Simulation summary

r²SCAN+rVV10 predicts that hydridodimethylaluminium adsorbed on a full inhibitor layer of aniline (bound by aniline → C6H6N* + ½ H2; 5.4 per nm²) on clean (111) facet of Cu (simulation cell cross-section 1.48 nm²) has a shortest distance from the molecule's Al to an inhibitor's C of 2.59 Å, a height of the precursor's Al above the undisturbed layer's top heavy atom of 2.3 Å and a net Bader charge of the adsorbed molecule of 0.00 e.